{"compound": "an adlayer of NO on Mo(110)", "system": "1.12 nm² cell", "method": "optB88-vdW//rev-vdW-DF2", "remark": "lies above a mixture of thinner and denser layers in rev-vdW-DF2", "average adsorption energy per adsorbate at a coverage of 16.0 nm⁻² (negative if bound) [eV]": -2.29}
{"compound": "NO(ads) on Rh(111)", "system": "1.01 nm² cell", "method": "optB88-vdW//rev-vdW-DF2", "remark": "lies above a mixture of thinner and denser layers in rev-vdW-DF2", "average adsorption energy per adsorbate at a coverage of 13.9 nm⁻² (negative if bound) [eV]": -1.99}
{"compound": "an adlayer of CH3 on Ir(211)", "system": "1.09 nm² cell", "method": "r2SCAN+rVV10//rev-vdW-DF2", "remark": "the surface itself rearranges; at best metastable in rev-vdW-DF2; a forced packing, past saturation", "average adsorption energy per adsorbate at a coverage of 13.7 nm⁻² (negative if bound) [eV]": -1.42}
{"compound": "C₆H₆* adlayer on hexagonal MoSi₂(101̄1) (Si termination)", "system": "1.07 nm² cell", "method": "r2SCAN+rVV10//rev-vdW-DF2", "remark": "not checked against measurements", "average adsorption energy per adsorbate at a coverage of 1.9 nm⁻² (negative if bound) [eV]": -0.22}
{"compound": "an adlayer of PF3 on Al/Co-terminated CoAl(110)", "system": "0.91 nm² cell", "method": "r2SCAN+rVV10//rev-vdW-DF2", "remark": "not checked against measurements; at best metastable in rev-vdW-DF2; a forced packing, past saturation; the slab's lower magnetic state isn't used", "average adsorption energy per adsorbate at a coverage of 7.7 nm⁻² (negative if bound) [eV]": -0.88}
{"compound": "CH₃-covered Al/Sc-terminated Al₃Sc(111)", "system": "1.16 nm² cell", "method": "r2SCAN+rVV10//rev-vdW-DF2", "remark": "not checked against measurements; at best metastable in rev-vdW-DF2; a forced packing, past saturation", "average adsorption energy per adsorbate at a coverage of 11.2 nm⁻² (negative if bound) [eV]": -1.48}
{"compound": "NO adlayer on the Si-terminated NbSi₂(101̄2) surface", "system": "1.53 nm² cell", "method": "rev-vdW-DF2", "remark": "not checked against measurements; the surface itself rearranges", "average adsorption energy per adsorbate at a coverage of 3.9 nm⁻² (negative if bound) [eV]": -2.56, "average adsorption energy per adsorbate at a coverage of 5.2 nm⁻² (negative if bound) [eV]": -2.54}
{"compound": "NH₃-covered Si-terminated TiSi(210) surface (cell axes b < c < a)", "system": "0.97 nm² cell", "method": "RPBE//rev-vdW-DF2", "remark": "not checked against measurements", "average adsorption energy per adsorbate at a coverage of 7.2 nm⁻² (negative if bound) [eV]": -0.08, "average adsorption energy per adsorbate at a coverage of 8.2 nm⁻² (negative if bound) [eV]": 0.04}
{"compound": "an adlayer of NH3 on Co/Si-terminated CoSi2(110)", "system": "1.21 nm² cell", "method": "optB88-vdW//rev-vdW-DF2", "remark": "not checked against measurements", "average adsorption energy per adsorbate at a coverage of 0.8 nm⁻² (negative if bound) [eV]": -1.05, "average adsorption energy per adsorbate at a coverage of 3.3 nm⁻² (negative if bound) [eV]": -0.85, "average adsorption energy per adsorbate at a coverage of 4.9 nm⁻² (negative if bound) [eV]": -0.69}
{"compound": "NO(ads) on Pt(111)", "system": "1.29 nm² cell", "method": "RPBE//rev-vdW-DF2", "average adsorption energy per adsorbate at a coverage of 12.4 nm⁻² (negative if bound) [eV]": -0.68}
{"compound": "adsorption layer of C₆H₆ on the (021) facet of TiSi₂ (C49 phase, silicon termination, cell edges a < c < b)", "system": "1.9 nm² cell", "method": "optB88-vdW//rev-vdW-DF2", "remark": "not checked against measurements", "average adsorption energy per adsorbate at a coverage of 0.5 nm⁻² (negative if bound) [eV]": -0.59, "average adsorption energy per adsorbate at a coverage of 1.1 nm⁻² (negative if bound) [eV]": -0.59, "average adsorption energy per adsorbate at a coverage of 1.6 nm⁻² (negative if bound) [eV]": -0.61, "average adsorption energy per adsorbate at a coverage of 2.1 nm⁻² (negative if bound) [eV]": -0.60}
{"compound": "PhEt-covered ruthenium (101̄5) surface", "system": "1.35 nm² cell, PhEt: ethylbenzene", "method": "optB88-vdW//rev-vdW-DF2", "remark": "not checked against measurements; a forced packing, past saturation", "average adsorption energy per adsorbate at a coverage of 4.4 nm⁻² (negative if bound) [eV]": -0.38}